Simulation summary

the third transition state in the aqueous oxidation of the Ge-Si bond of Ge(OH)3-SiH3 (a cluster model of SiGe) by H2O2 with HF, 3 further explicit waters, etchant at 1 mol/L, its parts already together, multistep oxidation; at this point: 2 H transfers | B3LYP-D4/C-PCM | Ge–Si distance to the leaving group 6.412 Å | modulus of the imaginary frequency ωi 553 cm-1
transition state in the aqueous cleavage of the Ge-Si bond of GeH2(SiH3)-SiH3 (a cluster model of SiGe) by HF, 6 further explicit waters, etchant at 1 mol/L, direct path with no adduct; at this point: Ge-F forms, Ge-Si breaks and H transfer | B3LYP-D4/C-PCM | Ge–Si distance to the leaving group 3.243 Å | modulus of the imaginary frequency ωi 934 cm-1 | bond-forming Ge–F distance 1.879 Å | angle between the incoming and leaving groups at the reaction center 163 °
second intermediate of Ge–Si bond hydrolysis assisted by NH3 in GeH(SiH3)(OH)–SiH3 (SiGe cluster model) in aqueous solution, 3 further explicit waters, etchant at 1 mol/L, associative path; at this point: with the bond broken and a new group on the center | B3LYP-D4/C-PCM | Ge–Si distance to the leaving group 4.287 Å
the second transition state in the aqueous oxidation of the Ge-Si bond of Ge(SiH3)3-SiH3 (a cluster model of SiGe) by H2O2 with HF, 3 further explicit waters, etchant at 1 mol/L, its parts already together, multistep oxidation; at this point: Ge-O forms, Ge-Si breaks, O-O breaks and 2 H transfers | B3LYP-D4/C-PCM | Ge–Si distance to the leaving group 2.513 Å | modulus of the imaginary frequency ωi 471 cm-1 | bond-forming Ge–O distance 2.656 Å | angle between the incoming and leaving groups at the reaction center 41 °
the second intermediate in the aqueous cleavage of the Ge-Si bond of Ge(OH)3-SiH3 (a cluster model of SiGe) by NH2O⁻, 3 further explicit waters, etchant at 1 mol/L, associative path; at this point: with the bond broken and a new group on the center | B3LYP-D4/C-PCM | Ge–Si distance to the leaving group 4.191 Å
the intermediate in the aqueous oxidation of the Ge-Si bond of Ge(GeH3)(SiH3)(OH)-SiH3 (a cluster model of SiGe) by peracetic acid, 3 further explicit waters, etchant at 1 mol/L, multistep oxidation; at this point: with the bond whole | B3LYP-D4/C-PCM | Ge–Si distance to the leaving group 2.418 Å
Ge(SiH3)(OH)2-SiH3 cluster model of SiGe at the second transition state of germanium–silicon bond scission by OH⁻ in aqueous medium, 4 further explicit waters, etchant at 1 mol/L, associative path; at this point: Ge-Si breaks | B3LYP-D4/C-PCM | Ge–Si distance to the leaving group 3.325 Å | modulus of the imaginary frequency ωi 53 cm-1
the third intermediate in the aqueous cleavage of the Ge-Si bond of GeH2F-SiH3 (a cluster model of SiGe) by OH⁻, 3 further explicit waters, etchant at 1 mol/L, associative path; at this point: with the bond broken and a new group on the center | B3LYP-D4/C-PCM | Ge–Si distance to the leaving group 4.470 Å